Simulation summary

formula & symmetry & method & remark & top zone-centre optical mode [1/cm] \\
\hline
SiSbTe3 & R-3 & optPBE-vdW & without LO-TO splitting & 472 \\
Hf$_2$S$_2$SeTe & Pm, #6 & PET-OMat-S+D3(BJ) (machine-learned potential) & without LO-TO splitting & 309 \\
Pd$_4$Cu$_3$Al$_2$ & P$\bar{3}$m1, #164 & PET-OMat-S (machine-learned potential) & without LO-TO splitting & 278 \\
Hf$_3$ZrFe$_4$ & P4/mmm, #123 & MACE-MPA-0 (machine-learned potential) & without LO-TO splitting & 241 \\
MnPt$_2$Cu$_6$ & C2/m, #12 & DFT (PBEsol) & not the ground state; without LO-TO splitting & 260 \\
Mg6In8Ga & R-3 & DFT (PBEsol) & without LO-TO splitting & 245 \\
Sc$_4$TiSb$_5$ & I4/mmm, #139 & DFT (PBEsol) & without LO-TO splitting & 237 \\
MgHg$_2$Zn$_2$Te$_5$ & I$\bar{4}$m2, #119 & DFT (PBEsol) & without LO-TO splitting & 277 \\
HfTi$_2$O & Cmmm, #65 & SevenNet-l3i5 (machine-learned potential) & without LO-TO splitting & 460 \\
Ni2AgIn & P-3m1 & PET-OMat-S (machine-learned potential) & without LO-TO splitting & 267 \\
HfZrTa$_2$Si$_2$ & I4mm, #107 & DFT (PBEsol) & without LO-TO splitting & 364 \\
Co2PdNi & P-6m2 & r2SCAN meta-GGA & without LO-TO splitting & 272 \\
CdSn3Se4 & R-3m & PET-OMAD-S (machine-learned potential) & without LO-TO splitting & 155 \\
RbScHgBr$_6$ & P312, #149 & PET-OMAD-S (machine-learned potential) & without LO-TO splitting & 245 \\
La$_3$In$_2$Ga$_2$ & C2/m, #12 & DFT (PBEsol) & without LO-TO splitting & 227 \\
SrCaO$_4$ & C2/m, #12 & SevenNet-0+D3(BJ) (machine-learned potential) & without LO-TO splitting & 832 \\
AgCu$_3$ & R$\bar{3}$m, #166 & PET-OMat-S (machine-learned potential) & without LO-TO splitting & 246 \\
Cd$_4$ZnS$_4$Te & I$\bar{4}$m2, #119 & PET-OMat-S (machine-learned potential) & without LO-TO splitting & 274 \\
Ag$_3$CuIn & Pnma, #62 & DFT (PBEsol) & without LO-TO splitting & 199 \\
ScAu$_3$ & Pmmn, #59 & WC & without LO-TO splitting & 218 \\
ZrS$_2$Br$_2$ & C2/m, #12 & SevenNet-0+D3(BJ) (machine-learned potential) & without LO-TO splitting & 538 \\
LaYSeS & R3m, #160 & PET-OMat-S (machine-learned potential) & without LO-TO splitting & 280 \\
Sr$_2$SiO$_4$ & P2$_1$/m, #11 & rigid-ion Morse (force field) & without LO-TO splitting & 882 \\
Fe$_3$Pt$_2$Ni$_5$ & P4/mmm, #123 & SevenNet-0 (machine-learned potential) & without LO-TO splitting & 317 \\
Co$_2$Al$_3$ & R$\bar{3}$m, #166 & MACE-MPA-0 (machine-learned potential) & without LO-TO splitting & 315 \\
Mg$_2$La$_2$Sb$_2$N & I4/mmm, #139 & PET-OMAD-S (machine-learned potential) & without LO-TO splitting & 345 \\
RuIr$_4$Co$_3$ & P4/mmm, #123 & PET-OMat-S (machine-learned potential) & without LO-TO splitting & 258 \\
Mg$_6$Sn$_5$Bi & Immm, #71 & PET-OMat-S (machine-learned potential) & without LO-TO splitting & 179 \\
HfW$_3$C$_4$ & C2/m, #12 & DFT (PBEsol) & without LO-TO splitting & 722 \\
NbW$_3$Mo$_6$ & P2$_1$/m, #11 & SevenNet-l3i5 (machine-learned potential) & without LO-TO splitting & 217 \\
BaCaPt & P4/nmm & DFT (PBEsol) & without LO-TO splitting & 234 \\
Y2PtAs2 & P63mc & r2SCAN meta-GGA & without LO-TO splitting & 230 \\